## initially bare TiN(100), after adding 8.4 O per nm², one impact of a neutral 25 eV Ar atom, θ_i = 0°, b = 1.91 Å from O at +0.2 Å and 0.89 Å from N at −2.0 Å relative to the top, T_slab = 0 K, at max force on the projectile
r2SCAN meta-GGA results
remark: not checked against measurements; one trajectory, not a mean
system potential energy measured from that of the unperturbed target and the free projectile: 14.59 eV

## HfZrO4 (hafnium zirconate) (space group Pc), vacancy–hydrogen complex (V_O–H_i), at an O site coordinated by 1 Hf and 2 Zr (mean distance 2.11 Å), magnetic moment 1 μB in charge state -2 and 0 μB in charge state -3
r2SCAN meta-GGA results
remark: one charge would lose its carrier to a band
mass-weighted lattice relaxation ΔQ between the -2 and -3 charge states: 3.82 amu^½ Å
peak atomic displacement for the -2/-3 charge-state pair: 0.36 Å

## C-type yttrium(III) oxide, manganese at an interstitial site, in the lowest-energy configuration along its migration path
GGA-PBEsol results
remark: a rival form or path lies close; not checked against measurements
relaxation volume in charge state +2 with the Fermi level at the valence band maximum: 11.8 Å³
relaxation volume for q = +2, E_F at the CBM: 20.0 Å³

## monoclinic zirconium oxide, chlorine–niobium complex (Cl_O–Nb_Zr), charge -1, spin 1/2, on the O site with 3 Zr at a mean 2.09 Å, about C1 symmetry, nucleus: Zr with 6 O at 2.03 to 2.26 Å and 1 Cl at 2.61 Å, 3.62 Å from the atom with the most spin
DD-PBE0 on HSE06 geometries results
remark: not checked against measurements; the sign means little, as η is near 1
C_Q(⁹¹Zr): -36.3 MHz

## HCl* dissociation into Cl* and H* on F-precovered, Si-terminated tetragonal WSi2(112) (12.1 F/nm²), cell cross-section 1.24 nm^2
RPBE//rev-vdW-DF2 results
remark: the surface itself rearranges; the layer rearranges into a higher form than its reference, and a lower one may exist; the layer has a lower arrangement that the search missed; the search may have missed a lower arrangement of the layer; may include a further rebuilding of the surface; the saddle is mainly another motion than the bond's breaking
activation energy of the reverse reaction from the separately adsorbed products: 1.81 eV

## amorphous indium-zinc oxide (1:5 In:Zn), Zn atom (bonded to 4 O; 3.56 Å from the defect) at an O vacancy (charge +2; the missing O was bonded to 1 In and 3 Zn; nearest metals Zn at 2.0 Å, Zn at 2.2 Å, Zn at 2.5 Å, In at 2.6 Å and In at 3.3 Å)
r2SCAN meta-GGA results
remark: such values missed their lab check; a learned potential made the glass
⁶⁷Zn quadrupolar coupling constant C_Q: 27.6 MHz
quadrupolar asymmetry: 0.56

## H3PO4-assisted hydrolysis of the Si–O bond in Si(OH)F2-OH in water, 1 M etchant, 3 more waters treated explicitly, associative channel
ωB97M-V/SMD//B3LYP-D4 results
remark: this method missed its lab check; a structure keeps a stray imaginary mode
relative Gibbs energy of the pre-reactive complex (25 °C, separated reactants as zero): 10.7 kJ mol⁻¹
G(INT2, adduct) − G(separated reactants) at 25 °C: 36.6 kJ mol⁻¹

## an O vacancy with added N near the interface of amorphous Al2O3 on amorphous InGa3Zn2O8, 1.1 Å into the amorphous InGa3Zn2O8 from interface 1
TASK results
remark: one site in one model; includes a wider rearrangement of the stack; the same calculation in HSE06 missed its lab check
+3/+2 trap level above the valence band edge of amorphous InGa3Zn2O8: 1.32 eV

## MgO (magnesium monoxide), silver replacing magnesium, charge state -1
r2SCAN + T-matrix results
remark: not checked against measurements; the defect's scattering is probably a little low; a charged defect's resonance can depend on the cell's size
lowest resonance frequency in phonon scattering from the phase shifts, including broad resonances: 3.3 THz

## gaseous Ni(OH)(iPr-amd), name: (N,N'-diisopropylacetamidinato)(hydroxo)nickel
G0W0@ωB97X-D3(BJ)//ωB97X-D3(BJ) results
remark: not checked against measurements
BE of occupied level 1 (levels counted from the highest, degeneracies grouped): 7.8 eV
BE of occupied level 2 (levels counted from the highest, degeneracies grouped): 8.9 eV
BE of occupied level 3 (levels counted from the highest, degeneracies grouped): 9.9 eV
BE of occupied level 4 (levels counted from the highest, degeneracies grouped): 10.0 eV
BE of occupied level 5 (levels counted from the highest, degeneracies grouped): 10.0 eV
BE of occupied level 6 (levels counted from the highest, degeneracies grouped): 10.1 eV

## GaN (gallium mononitride), indium–manganese complex (In_Ga–Mn_Ga), charge +1, spin 3/2, about C1 symmetry, nucleus: Ga with 4 N at 1.93 to 1.99 Å, 3.21 Å from the atom with the most spin
PBEsol on HSE06 geometries results
remark: the isotropic part lacks core polarization
gallium-69 contact hyperfine constant: 30.4 MHz
anisotropic part (A∥ − a_iso)/2 of the ⁶⁹Ga hyperfine interaction: 2.66 MHz

## rearranged amorphous Al2O3 with F, one impact of a neutral 25 eV H atom, θ_i = 0°, b = 1.32 Å from F at +0.7 Å and 1.45 Å from Al at −0.5 Å relative to the top, T_slab = 0 K, at max force on the projectile
r2SCAN meta-GGA results
remark: not checked against measurements; one trajectory, not a mean; a learned potential made the glass
system potential energy measured from that of the unperturbed target and the free projectile: 12.66 eV

## wet-chemical oxidation of the germanium–silicon bond in Ge(OH)3–SiH3 (SiGe cluster model) by aqueous peracetic acid, microsolvated by 3 additional H2O, c(etchant) = 1 mol/L, oxidation in multiple steps
ωB97M-V/C-PCM//B3LYP-D4 results
remark: this method missed its lab check
Gibbs energy of the first transition state relative to the separated reactants (Si-O forms, Ge-Si breaks and 3 H transfers, 25 °C): 73.3 kJ/mol
ΔG(intermediate) vs. separated reactants (bond broken, site left vacant, 25 °C): 4.1 kJ mol⁻¹
Gibbs energy of the second transition state relative to the separated reactants (Ge-O forms, O-O breaks and H transfer, 25 °C): 29.8 kJ/mol

## wurtzite Al0.67Sc0.33N(0001) film sandwiched between Ti-terminated TiN(111) electrodes under short-circuit conditions, 8 cation planes thick, ordered alloy with zigzag chains of the rarer cation, rock-salt TiN strained to fit the film, abrupt single-domain model, with Hf in place of all the outermost cations at its top interface, polarized away from the top interface
PBEsol on r2SCAN+rVV10 geometries results
remark: the same calculation in HSE06 missed its lab check; the electrode is strained by up to 5.6%
φ_Bn at the interface where P points from the electrode into the film: 0.56 eV
Schottky barrier for electrons Φ_Bn (P toward the contact): 1.54 eV
E_F − E_V at the interface that the polarisation points away from: 2.37 eV
E_F − E_V at the interface that the polarisation points towards: 1.39 eV

## amorphous In-Ga oxide (In:Ga = 3:1), O atom (neighbours In at 2.05 Å (which has 4 O), In at 2.14 Å (6 O), In at 2.22 Å (6 O), In at 2.51 Å (6 O)), defect-free, quenched sample 7, 1 eV broadening, energy scale calibrated to ZnO's measured peak
r2SCAN with half a core hole results
remark: such values missed their lab check; a learned potential made the glass
O K-edge onset energy (σ = 0.25 Mb): 531.39 eV
center of mass of the O K-edge XAS spectrum between 528 and 548 eV: 537.99 eV
oxygen K-edge absorption peak energy (1st of 3 peaks): 533.9 eV
absorption peak position E_peak at the O K edge (peak 2 of 3): 537.1 eV
hν at O K-edge XAS peak 3 of 3: 540.8 eV

## heavily magnesium-doped 4H-SiC (P6_3mc) with 1.56% silicon-site substitution (7.6×10²⁰ cm⁻³), neutral impurity under periodic boundary conditions, cubic-like (k) site surrounded by 4 C, site-symmetry group 3m, cell held at the undoped r2SCAN lattice, without spin-orbit coupling
r2SCAN meta-GGA results
remark: not checked against measurements; another form is close in energy, and other methods may prefer it
dopant-induced shift of the lowest split conduction-band-edge level in the minority spin channel: 0.013 eV
spectral weight (SW) of the lowest-energy minority-spin level arising from CBM splitting: 65 %
doping-induced shift of the second-lowest level of the split conduction band edge (minority spin): 0.090 eV
CBM spectral weight in the second lowest of its split levels (minority spin): 32 %

## a-WO3, reaction W-O + HBr → W-Br + H-O of one molecule with one W-O bond, 1.69 Å W–O, a typical choice, attacked W with 5 O around it, leaving O with 1 W around it
r2SCAN+rVV10 results
remark: not checked against measurements; a learned potential made the glass; its cells are open ones, with large voids; the search is unsure in glasses with a metal
E(pre-reaction complex) − E(empty glass) − E(free molecule): -0.47 eV

## MoS2 (molybdenum(IV) sulfide), S primary knock-on atom (PKA), 2H, bonded to 3 Mo, 150-atom periodic cell, 0 K, lattice optimised with r2SCAN+rVV10, four-index PKA direction [-0.18 -0.82 1 0.12], 50° from the closest bond, path 0.8 Å from the Mo atom lying 3.9 Å ahead, E_R = 24.8 eV (single run)
PBEsol on r2SCAN geometries results
remark: not checked against measurements
maximum potential energy along the trajectory relative to the perfect crystal: 19.27 eV

## extra Ta atom in fluorosilicate glass (SiOF) with 7% F, averaged over cells with only the lowest-energy site of each counted
HSE06 on r2SCAN geometries results
remark: not checked against measurements; the glass is a bond-switching model
charge-state transition level (+3/+2) referenced to the VBM: 2.18 eV
charge-state transition level (+2/+1) referenced to the VBM: 2.66 eV
charge-state transition level (+1/0) referenced to the VBM: 4.02 eV

## reaction Rh(EtCp)(cod)* + O* → Rh(cyclo[C(CHCH3)CHCHCHCH])(cod)* + OH* on Rh(111) precovered with 7.6 O per nm², 1.57 nm² cell, cod: 1,5-cyclooctadiene
r2SCAN+rVV10//rev-vdW-DF2 results
remark: the same calculation in rev-vdW-DF2 missed its lab check on clean surfaces' barriers; includes a transfer of charge that depends on the cell, and is probably overstated; the layer has a lower arrangement that the search missed; the search may have missed a lower arrangement of the layer; a lower minimum lies just before the saddle; the slab's lower magnetic state isn't used
activation barrier with respect to the separately adsorbed reactants: 0.74 eV

## Cl_O defect in a-In-Ga-Zn-O with a cation ratio of In:Ga:Zn = 1:3:2, O site with Ga–O = 1.85 Å and In–O = 2.09, 2.09 Å before defect formation
HSE06 (relaxed in HSE06) results
remark: a learned potential made the glass; not checked against measurements; one site in one model
Fermi level, counted upwards from the conduction band minimum, at which the ion takes two electrons and parts into a neutral O vacancy and a distant ion (charge +1): 0.25 eV

## BAs (boron monoarsenide) (space group F-43m), Be interstitial at the B-core 90° Shockley partial dislocation, Burgers vector 1/6⟨112⟩, line along ⟨110⟩, glide plane (111), core structure: glide set, with the double-period reconstruction, one defect per 13.5 Å of line
r2SCAN meta-GGA results
d_NN(Be) at the dislocation core, q = +2: 1.98 Å
Löwdin charge on Be at the dislocation core in charge state +2: 1.55 e
distance of the lowest-energy site from the dislocation core centre, charge state +2: 1.0 Å
excess Voronoi cell volume in the defect-free core at its preferred segregation site (charge state +2): -0.8 %

## zinc-blende ZnSe (space group F-43m), Sn on Zn's site, net spin 1 μB at charge +1 and 0 μB at charge 0
r2SCAN meta-GGA results
remark: this method missed its lab check
charge-state transition level (+1/0) referenced to the VBM: 1.12 eV
charge-state transition level (+1/0) under the CBM: 0.75 eV

## the aqueous cleavage of the Ge-Ge bond of Ge(OH)-Ge at a corner of a ten-atom cage cut from germanium and capped with H, as on a (111) face (a cluster model of germanium) by OH⁻, 3 further explicit waters, etchant at 1 mol/L, direct path with no adduct
B3LYP-D4/C-PCM results
remark: this method missed its lab check; ωB97M-V's barriers for Ge and SiGe are far above those from measured etch rates
free-energy increase ΔG at 25 °C between the two states identified by ωB97M-V as setting the barrier: 98.5 kJ mol⁻¹

## cluster of 3 aluminum atoms on an octahedrally coordinated (1T) SnS2 monolayer, most stable isomer lying flat on the surface
r2SCAN+rVV10 results
remark: the flat form isn't level
shortest Al-Al distance in the cluster: 2.55 Å
shortest distance to a surface S atom: 2.29 Å
q_B(cluster): 3.35 e
net spin magnetization of the cluster by Hirshfeld partitioning: 0.0 μ_B
adhesion energy relative to the free cluster frozen in its supported geometry (positive = bound): 4.09 eV

## monoclinic hafnium dioxide (space group P2_1/c), gold replacing hafnium, q = -3, Au off its site (vacancy plus neighbouring interstitial), free-carrier scattering excluded, defect density 1×10²⁰ cm⁻³, lattice axes a < b < c
PBEsol (partly with r2SCAN force constants) + T-matrix and Boltzmann transport results
remark: the same calculation in r2SCAN missed its lab check on dopants that give free carriers; the defect's scattering is probably a little low; the host's anharmonic force constants fit less well than usual
lattice thermal conductivity along the a axis at 300 K: 7.97 W/m-K
κ_ph (∥ b, T = 300 K): 8.92 W/m-K
κ_lat normal to the ab plane at 300 K: 6.96 W/m-K

## CoSi (cobalt monosilicide) (space group P2_13), C atoms dispersed at random in the lattice interstices, 6.2 for every 100 sites of the host lattice, starting from ferromagnetic order, stationary atoms, mean over transport directions
LDA + Kubo-Greenwood on PBEsol geometries results
remark: not checked against measurements; unreliable and perhaps mostly an artifact, as the method gives even the perfect crystal a sizable resistivity; the host has few or slow carriers, so it may be off severalfold; the interstitials may not be on their most stable site; another site could change it twofold or more; a cell changed shape, which a film might not allow; not fully relaxed
residual electrical resistivity of the up-spin subband alone (initial moments taken as spin up): 730 μΩ·cm
spin-resolved residual resistivity for spin opposite to the starting magnetization: 730 μΩ·cm

## amorphous indium-zinc oxide (1:3 In:Zn), O atom (bonded to 2 In and 2 Zn; 3.47 Å from the defect) at an O vacancy holding one H (charge -1; as H on metal; the missing O was bonded to 3 In and 1 Zn; nearest metals In at 1.6 Å, In at 2.0 Å, Zn at 2.3 Å, In at 2.7 Å and In at 3.6 Å)
HSE06 on r2SCAN geometries results
remark: such values missed their lab check; a learned potential made the glass; it may ionize in a larger cell; metals trap two of the electrons, and in HSE06 such forms are almost never as stable as charge +1
C_Q(¹⁷O): 1.66 MHz

## non-crystalline In–Ga–Zn oxide with [In]:[Ga]:[Zn] = 1:3:6, Zn atom (bonded to 4 O; 2.34 Å from the defect) at interstitial H (charge +1; as a hydroxyl; nearest metals Ga at 2.2 Å, Zn at 2.3 Å, Zn at 2.3 Å, Zn at 2.7 Å and Zn at 2.8 Å)
LAK on r2SCAN geometries results
remark: such values missed their lab check; a learned potential made the glass; includes a lasting rearrangement of the glass
⁶⁷Zn quadrupolar coupling constant C_Q: -15.6 MHz

## adsorbate-free Cu(111), reaction ZnEt* → Zn* + Et* (further dissociation; following ZnEt2 → ZnEt* + Et*; the grafted Zn is bonded to three Cu of the surface), periodic surface cell, 0.88 nm²
r2SCAN+rVV10 results
remark: other bonds change too
Bader partial charge of the reacting copper atom at the transition state: 0.15 e
Bader partial charge of the reacting zinc atom at the transition state: 0.31 e
Bader partial charge of the reacting carbon atom at the transition state: -0.25 e

## Ti2AlC (space group P6_3/mmc), zirconium replacing titanium
optB86b-vdW on r2SCAN geometries results
remark: not checked against measurements
dissolution energy of Zr with elemental bulk Zr and Ti as reference states: 0.40 eV

## the reaction Ti(N(CH3)2)2Cl2* → Ti(N(CH3)2)2Cl* + Cl* on Al-terminated γ-TiAl(110) precovered with 5.8 C2H5 per nm², 1.37 nm² cell
harmonic transition-state theory on optB88-vdW//rev-vdW-DF2 results
remark: the same calculation in rev-vdW-DF2 missed its lab check on clean surfaces' barriers; the barrier may be too high, as the path starts above the reactants' lowest state; the surface itself rearranges; the program warned about an electronic state; the layer rearranges into a higher form than its reference, and a lower one may exist; may include a further rebuilding of the surface; may be too fast, as any rise to the separated fragments isn't counted
log₁₀ of the reaction probability per gas-surface collision at 300 °C, without blocking by the layer: -11.1